## BeB₂S₄ (space group I4̄)
r²SCAN results
E_f: -0.67 eV/atom

## NaSrP (space group P4/nmm)
r²SCAN+rVV10 results
calculated direct gap E_g^dir: 1.56 eV

## Ra₂Nb₂O₇ (space group Cmc2₁)
r²SCAN, an upper bound results
potential well depth ΔE of the polar state: 13.5 meV per atom
energy barrier for polarization reversal: 13.5 meV per atom

## SrAg2Sb2 (space group C2/m)
GGA-PBEsol results
calculated band gap: 0.00 eV

## Ga₂Se₂S (space group Imm2)
r²SCAN+rVV10 results
average volume per atom: 23.7 Å³ per atom

## Ca2PdH5 (space group Cmmm)
r²SCAN+rVV10 results
E_f: -0.61 eV/atom

## Na₂CuAuH₆ (space group I4/mmm)
r²SCAN results
ρ: 5.14 g/cm³
decomposition energy ΔE_d (compound minus competing phases): 58 meV per atom
E_coh: 2.45 eV/atom

## KCoO₂ (space group R3̄m)
r²SCAN+U results
net spin moment: 0.00 μB/atom

## MgGa₂Te₄ (space group P4̄2m)
r²SCAN+rVV10 results
average volume per atom: 31.8 Å³ per atom

## Sr2TiNbO6 (space group I4/m)
PBEsol, at 300 K with vibrations results
atomic volume at 300 K with phonon contributions (PBEsol): 12.49 Å³ per atom

## HgInAlTe₄ (space group I4̄)
DD-RSH-CAM with spin-orbit coupling results
calculated band gap: 1.45 eV

## LiTiIr2 (space group P4/mmm)
r²SCAN results
E_f: -0.62 eV/atom